Calculations on Ta2O5 (space group Pmmn) (+3% biaxial strain in the (100) plane) with PBEsol yield a longest Ta–neighbour distance in the first coordination sphere of 2.270 angstrom and a (100) out-of-plane strain of -2.258 %.
With r²SCAN, we obtain for TaNbO4 (space group Pmmm) (+1.2% uniaxial strain along [010]) a longest Ta–neighbour distance in the first coordination sphere of 2.092 angstrom and a mean transverse strain ε_trans of -0.259 %.
Calculations on In2TaVO8 (space group Amm2) (-2.4% uniaxial strain along [010]) with PBEsol yield a longest Ta–neighbour distance in the first coordination sphere of 1.891 angstrom and a mean transverse strain ε_trans of 1.130 %.
Calculations on TaZn2 (space group Cmmm) (+1.6% uniaxial strain along [001]) with PBEsol yield a longest Ta–neighbour distance in the first coordination sphere of 2.843 angstrom and a mean transverse strain ε_trans of -0.502 %.
With PBE, we obtain for NbTaNa2O6 (space group #38) (ε_[010] = +1.6%, uniaxial) a longest Ta–neighbour distance in the first coordination sphere of 2.096 angstrom and a mean transverse strain ε_trans of -0.429 %.
With PBE, we obtain for Nb3Ta3Si4 (space group #38) (biaxially strained by +1.6% in the (001) plane) a longest Ta–neighbour distance in the first coordination sphere of 2.724 angstrom and a (001) out-of-plane strain of -1.136 %.
Calculations on Ta2ScYO8 (space group #3) (ε_[010] = +2%, uniaxial) with PBEsol yield a longest Ta–neighbour distance in the first coordination sphere of 2.180 angstrom and a mean transverse strain ε_trans of -0.452 %.
Calculations on VTaO5 (space group #11) (ε_[100] = +0.5%, uniaxial) with PBEsol yield a longest Ta–neighbour distance in the first coordination sphere of 2.223 angstrom and a mean transverse strain ε_trans of -0.086 %.
Calculations on Ta3WO8 (space group #47) (ε_[100] = -1.6%, uniaxial) with PBE yield a longest Ta–neighbour distance in the first coordination sphere of 2.081 angstrom and a mean transverse strain ε_trans of 0.432 %.
With PBE, we obtain for Ta2Se5 (space group #65) (at 1.5 gigapascals) a longest Ta–neighbour distance in the first coordination sphere of 2.649 angstrom and a relative volume variation of -2.506 %.
Calculations on Nb3TaN4 (space group #25) (biaxially strained by +1.5% in the (001) plane) with PBEsol yield a longest Ta–neighbour distance in the first coordination sphere of 2.234 angstrom and a (001) out-of-plane strain of -0.903 %.
With r²SCAN, we obtain for TaLaSe4 (space group #36) (at 1 gigapascals) a longest Ta–neighbour distance in the first coordination sphere of 2.784 angstrom and a relative volume variation of -2.229 %.